DFT results

r²SCAN gives hexagonal InN2Nb in P63/mmc, #194 a net moment of 0.00 μB per atom.
r2SCAN+U gives monoclinic Co16O32RhSr7 in Pm, #6 a shear modulus of 83 GPa and a Young's modulus of 213 GPa.
r²SCAN predicts that the (1 0 1) face of monoclinic Ag4BaSr3 in Pm, #6 has an adsorption energy of whole NH3 in r2SCAN of -0.70 eV.
r²SCAN predicts that antiperovskite Fe3NPd has a bulk modulus of 206 GPa.